DFT results

[r2SCAN+D3(BJ)] VNb3S8 (space group Imm2, #44) (remark: doubtful): density of states N(E) averaged over approximately EF ± 0.4 eV = 0.347 states/eV per atom, spin polarization ratio near the Fermi energy = -46.02 %
[hybrid DFT (HSE06)] PtIr3(11-20) surface (space group R-3m, #166), thickness t = 6.8 Å: density of states N(E) averaged over approximately EF ± 0.2 eV = 0.821 states/eV per atom